{"compound": "interstitial F at the coincidence interface of Al-terminated θ-CuAl2(001) with two sheets of graphene", "system": "one solute atom per 1.08 nm², matched at 3:20 surface cells, rotated by 15°, graphene strained by 3.5% and -0.4%", "method": "r²SCAN+rVV10", "remark": "not checked against measurements; an idealized interface, with no sites tried inside the graphene", "minimum segregation energy over all sites, referenced to an interstitial site in bulk CuAl2 (negative = attractive) [eV]": -1.35}
{"compound": "interstitial O at the metastable form of the Σ5 (310)[001] symmetric tilt grain boundary in θ-CuAl2", "system": "A = 0.91 nm² per solute", "method": "GGA-PBEsol", "remark": "not checked against measurements; a lower structure may exist", "minimum segregation energy over all sites, referenced to an interstitial site in bulk CuAl2 (negative = attractive) [eV]": -0.28}
{"compound": "interstitial N at the coincidence interface of Al-terminated θ-CuAl2(001) with O-terminated α-quartz SiO2(0001)", "system": "solute coverage 1 atom per 1.08 nm², 3:5 coincidence cell, 15° rotation, SiO2 strained 3.5% and -0.4%", "method": "r²SCAN", "remark": "not checked against measurements; an idealized interface, with no sites tried inside the SiO2; the partner has distorted", "minimum segregation energy over all sites, referenced to an interstitial site in bulk CuAl2 (negative = attractive) [eV]": -0.54}
{"compound": "interstitial B at the metastable form of the coincidence interface of Al-terminated θ-CuAl2(001) with N-terminated WC-type TaN(0001)", "system": "solute coverage 1 atom per 1.08 nm², 3:15 coincidence cell, 15° rotation, TaN strained 0.1% and -3.7%", "method": "r²SCAN", "remark": "not checked against measurements; an idealized interface, with no sites tried inside the TaN; the clean interface may be only metastable; a lower structure may exist", "minimum segregation energy over all sites, referenced to an interstitial site in bulk CuAl2 (negative = attractive) [eV]": -0.43}
{"compound": "interstitial N at the coincidence interface of Al-terminated θ-CuAl2(001) with Ti(0001)", "system": "energetically preferred interstitial position, 1.08 nm² per solute atom, surface-cell ratio 3:15, rotation angle 15°, 0.1% and -3.6% strain applied to Ti", "method": "r²SCAN", "remark": "not checked against measurements; an idealized interface, with no sites tried inside the Ti; the partner has distorted; the host has moments that may be an artifact; the interface was relaxed in a higher electronic state", "solute segregation energy from a bulk interstitial position in CuAl2 (negative for binding) [eV]": -1.91}
{"compound": "interstitial C at the coincidence interface of Al-terminated θ-CuAl2(001) with TiN(001)", "system": "solute coverage 1 atom per 0.72 nm², 1:4 coincidence cell, 0° rotation, TiN strained 0.3% and 0.3%", "method": "RPBE", "remark": "not checked against measurements; an idealized interface, with no sites tried inside the TiN", "minimum segregation energy over all sites, referenced to an interstitial site in bulk CuAl2 (negative = attractive) [eV]": 0.11}